When tetragonal Ga$_2$TeSe$_4$ in #87 (+2% uniaxial strain along [001], other dimensions held) is calculated with HSE, the calculated smallest valence-to-conduction band gap at the same k-point is 2.502 eV, the hole effective mass (harmonic mean over directions) is 1.355 m_0, the E$_{strain}$ is 2.428 meV/atom and the σ (uniaxial, tension positive) is 1.570 GPa.
We ran PET-OMat-S (machine-learned potential) on tetragonal Au$_4$PtSc$_5$ in #123 and found that its atomic volume is 19.4 Å^3/atom.
When SnZrO3 in Amm2 (+1% biaxial strain in the (010) plane, other dimensions held) is calculated with HSE, the calculated energy band gap is 2.94 eV.
We ran SevenNet-0 (machine-learned potential) on tetragonal LaCsGe$_2$O$_6$ in #123 and found that its enthalpy of formation is -1.96 eV/atom.
When trigonal GaIn$_7$Se$_5$S$_3$ in #156 (at 3 GPa) is calculated with PBEsol+D3(BJ), the atomic volume is 24.7 Å^3/atom.
We ran PBEsol+DMFT on tetragonal Ag$_2$Au$_2$Ti$_7$Zr in #107 (+2.25% biaxial strain in the (001) plane) and found that its largest long-lived d-shell local moment in the paramagnetic state is 0.095 Bohr magnetons, its largest equal-time local magnetic moment of any d shell is 1.679 Bohr magnetons and its quasiparticle mass enhancement is 1.138.
We ran GW (G0W0@r²SCAN) on MgB2GeO6 in R-3 and found that its calculated energy band gap is 7.66 eV.
We ran GGA-PBEsol on trigonal WTiN$_2$ in #156 and found that its electronic DOS in a window of about ±0.2 eV centered on the Fermi energy is 0.607 states/eV per atom.
We ran PET-OMat-S (machine-learned potential) on tetragonal Pd$_{12}$NbZrSb$_2$ in #139 (+0.8% uniaxial strain along [100]) and found that its atomic volume is 16.4 Å^3/atom.
When cubic MnFe$_4$AgSe$_8$ in #216 is calculated with GGA-PBEsol (remark: not the ground state), the enthalpy of formation is -0.22 eV/atom.
When orthorhombic FeMgLiO$_3$ in #44 is calculated with GGA-PBEsol (remark: doubtful: it relaxed to a cell whose proportions differ from the given one's by over 8%), the atomic volume is 8.9 Å^3/atom.
We ran M06-2X on rhombohedral Zr$_2$SnSrO$_6$ in #146 (at 4 GPa) and found that its calculated smallest valence-to-conduction band gap at the same k-point is 6.585 eV.